{"compound": "amorphous InGaZnO4 with a low mass density of 5.53 g cm⁻³", "system": "O atom (bonded to 1 In, 1 Ga and 2 Zn; 3.82 Å from the defect) at interstitial H (charge -1; as H on metal; nearest metals Zn at 1.7 Å, Zn at 1.9 Å, Zn at 2.1 Å, Ga at 2.7 Å and Zn at 2.7 Å)", "method": "HSE06 on r²SCAN geometries", "remark": "such values missed their lab check; a learned potential made the glass; usually not the lowest form at this charge", "nuclear quadrupole coupling constant C_Q of ¹⁷O [MHz]": -2.38}